r2SCAN + transition-state theory with a kT/h prefactor predicts that a regular near-interface Si-N bond for nitrided SiO₂ on polar-face 4H-SiC (1.2 Å into the 4H-SiC from interface 2, the C face, (000-1), of 4H-SiC against nitrided SiO2, total charge 0, reaction: Si-N + H2 → Si-H + H-N) (remark: one path at one site in one model; not checked against measurements) has a log₁₀ of the forward reaction rate (s⁻¹) including zero-point energy at 125 °C of -10.4, a log₁₀ of the forward reaction rate (s⁻¹) including zero-point energy at 400 °C of -0.6, a base-10 logarithm of the reverse rate constant (s⁻¹) including zero-point energy at 125 °C of 6.2 and a base-10 logarithm of the reverse rate constant (s⁻¹) including zero-point energy at 400 °C of 9.2.

RPBE + transition-state theory with a kT/h prefactor predicts that a Si DB backed by three O atoms near the Si₀.₇₅Ge₀.₂₅(001)/SiO₂ interface, Si₀.₇₅Ge₀.₂₅ strained to Si (3.6 Å into the amorphous SiO2 from interface 2, total charge 0, reaction: Si-H + NH3 → Si-NH2 + H2) (remark: one path at one site in one model; the reactants have a lower arrangement; not checked against measurements) has a log₁₀ of the forward reaction rate (s⁻¹) including zero-point energy at 125 °C of 0.0 and a log₁₀ of the forward reaction rate (s⁻¹) including zero-point energy at 400 °C of 5.5.

HISS + transition-state theory with a kT/h prefactor predicts that a Si dangling bond (backed by three Si) near the interface of SiO2 on Si(001) (0.7 Å into the Si from interface 2, total charge 0, reaction: Si-H → bare Si + H in a nearby bond) (remark: one path at one site in one model; the same calculation in HSE06 missed its lab check) has a log₁₀ of the forward reaction rate (s⁻¹) including zero-point energy at 125 °C of -19.0 and a log₁₀ of the forward reaction rate (s⁻¹) including zero-point energy at 400 °C of -5.7.

r2SCAN + transition-state theory with a kT/h prefactor gives a regular Si-O bond near the HfO₂/Si(001) interface (0.1 Å into the Si from interface 2, the lower (001) face of Si against HfO2, total charge 0, reaction: Si-O + H2 → Si-H + H-O) (remark: one path at one site in one model; not checked against measurements) a log₁₀ of the forward reaction rate (s⁻¹) including zero-point energy at 125 °C of -16.7 and a log₁₀ of the forward reaction rate (s⁻¹) including zero-point energy at 400 °C of -4.4.

HISS + transition-state theory with a kT/h prefactor predicts that an intact Si–O bond near the interface of monoclinic-phase HfO₂(001) on amorphous SiO₂ (0.6 Å into the amorphous SiO2 from interface 2, total charge 0, reaction: Si-O + H2 → Si-H + H-O) (remark: one path at one site in one model; the bonds that change differ from those named; not checked against measurements) has a log₁₀ of the forward reaction rate (s⁻¹) including zero-point energy at 125 °C of -28.6, a log₁₀ of the forward reaction rate (s⁻¹) including zero-point energy at 400 °C of -11.4, a base-10 logarithm of the reverse rate constant (s⁻¹) including zero-point energy at 125 °C of 1.3 and a base-10 logarithm of the reverse rate constant (s⁻¹) including zero-point energy at 400 °C of 6.3.

HISS + transition-state theory with a kT/h prefactor gives near-interface Si dangling bond (back bonds: 2 Si, 1 O) in HfSiO₄ on Si(001) (0.6 Å into the Si from interface 2, the lower (001) face of Si against HfSiO4, total charge 0, reaction: Si-H + H2O → Si-OH + H2) (remark: one path at one site in one model; not checked against measurements) a log₁₀ of the forward reaction rate (s⁻¹) including zero-point energy at 125 °C of -6.5, a log₁₀ of the forward reaction rate (s⁻¹) including zero-point energy at 400 °C of 1.7, a base-10 logarithm of the reverse rate constant (s⁻¹) including zero-point energy at 125 °C of -4.8 and a base-10 logarithm of the reverse rate constant (s⁻¹) including zero-point energy at 400 °C of 2.7.